{"compound": "diamond cubic Si", "space_group": "Fd-3m", "system": "vacancy of Si next to interstitial Li, charge +1, spin 1, about Cs symmetry, nucleus: Si with 4 Si at 2.36 to 2.37 Å, 3.68 Å from the atom with the most spin, mean of 2 alike", "method": "PBEsol on HSE06 geometries", "N↑ − N↓ in the atom's Voronoi cell [electrons]": 0.032}